With r2SCAN, we obtain for a neutral V vacancy in SrBiVO5 in P-1 (32-atom cell) (remark: doubtful) a calculated largest energy gap near the Fermi level of 1.682 eV.

With r2SCAN, we obtain for substitutional Sb on the W site (next to 4 S and 2 Se) in a sheet of WSSe (8.33% Sb-doped) a calculated largest energy gap near the Fermi level of 0.583 eV and a calculated ε(lowest unoccupied) − ε(highest occupied) of 0.000 eV.